- 4-cation-layer rutile (P42/mnm) GeO2(110) slab in vacuum, (2×1) surface cell, 2 × (O → NH) substitution per face per 36 Å²: r2SCAN+rVV10 (remark: not checked against measurements) surface stress along the cell's 5.75 Å edge (positive if tensile) 1.95 N/m, surface stress perpendicular to the cell's 5.75 Å edge (positive if tensile) -0.83 N/m, magnitude of the shear surface stress along the cell's 5.75 Å edge 0.07 N/m